{"formula": "MoSnS4", "sg": "Pmmn", "xc": "PBEsol", "calculated band-gap energy [eV]": 0.00}
{"formula": "Ba₅O₄", "sg": "I4/m, #87", "case": "(100) face, 8.7 Å film", "xc": "HSE06", "calculated band-gap energy [eV]": 0.00}
{"formula": "WMoBaO₆", "sg": "P312, #149", "xc": "SOGGA", "calculated band-gap energy [eV]": 0.00}
{"formula": "CdAg₂SiS₂Se₂", "sg": "Fmm2, #42", "case": "(110) face, 14.1 Å film", "xc": "HSE06", "calculated band-gap energy [eV]": 1.49}